Simulation summary

crystal	space group	case	functional	remark	energy of substitution [eV]
BaPdAlSi2	I-4m2, #119	substitutional La impurity at the Ba site, 1 out of 5	LAK	doubtful: it includes the strain energy of another functional's geometry	-1.38
Pd2Te3	R-3c	S substituting for Te, 1 in 18	HSE06	-	0.55
Cu2Sb2S5	-	substitutional Sn impurity at the Sb site in a sheet, 1 out of 8	N12	doubtful: it includes the strain energy of another functional's geometry	-0.47
In6AlP6As	R3m, #160	substitutional Zn impurity at the In site (site 1 of 6), 1 out of 18	PBEsol	doubtful: it relaxed to a cell whose proportions differ from the given one's by over 8%	0.47
LaAg2SnGe	I4mm, #107	substitutional Ga impurity at the Ge site, 1 out of 5	r2SCAN	-	-0.06
BaLaZn2Si2	P-3m1, #164	substitutional Mg impurity at the Zn site, 1 out of 8	r2SCAN	-	0.72
Y6NiIn2	P-62m	Lu substituting for Y (14-fold site), 1 in 18	r2SCAN	-	-0.02
Ta3Nb5P8	P1, #1	substitutional Ge impurity at the P site (site 1 of 5), 1 out of 16	PET-OMAD-S (machine-learned potential)	-	1.60
HfZr2MoC4	P-1, #2	substitutional F impurity at the C site (next to 2 Hf, 1 Mo and 3 Zr), 1 out of 16	HSE06	-	-3.17
Ge2Si3C3	Pm, #6	substitutional N impurity at the C site (site 1 of 3), 1 out of 12	HSE06	-	0.50
Ti2CN	P3m1	Hf substituting for Ti (site 6 of 6), 1 in 24	LDA	doubtful: it includes the strain energy of another functional's geometry	0.19
MgCd2HgS4	Pm, #6	substitutional Bi impurity at the Mg site, 1 out of 4	LDA	doubtful: it includes the strain energy of another functional's geometry	3.85
MgCdZn2Se4	I-42m, #121	substitutional P impurity at the Se site, 1 out of 16	HSE06	doubtful: it includes the strain energy of another functional's geometry	2.80
MoBiF6	R-3	Pb substituting for Bi, 1 in 4	HSE06	doubtful: it includes the strain energy of another functional's geometry	0.27
TiAg3Zn12	P4/mmm, #123	substitutional Cd impurity at the Ag site (site 1 of 2), 1 out of 6	SG4	doubtful: it includes the strain energy of another functional's geometry	0.57
ZnAs2	P21/c	Au substituting for Zn (site 1 of 2), 1 in 16	rev-vdW-DF2	doubtful: it includes the strain energy of another functional's geometry	0.86
Sc5Sb3S	P-31m	N substituting for S, 1 in 6	PBEsol	-	0.61
C14 Laves phase UNi2	-	substitutional Nb impurity at the U site, 1 out of 12	PBEsol	doubtful	0.26
gallium nitride	-	substitutional Sb impurity at the Ga site, 1 out of 18	r2SCAN	-	4.95
Hf5Zr2N2	C2/m, #12	substitutional O impurity at the N site, 1 out of 8	r²SCAN+D3(BJ)	doubtful: it includes the strain energy of another functional's geometry	-1.69
MgZnSSe	Cm	Li substituting for Zn (site 1 of 3), 1 in 9	PET-OMat-S (machine-learned potential)	-	-0.34
Ca4NAsTe	Cmcm, #63	substitutional S impurity at the As site, 1 out of 4	HSE06	-	-0.08
Zr2PtPdAl2	P-6m2, #187	substitutional Au impurity at the Pd site, 1 out of 6	PET-MAD-S 1.6 (machine-learned potential)	-	0.16
macedonite (lead titanate)	-	substitutional Cu impurity at the Ti site, 1 out of 8	r2SCAN	-	9.99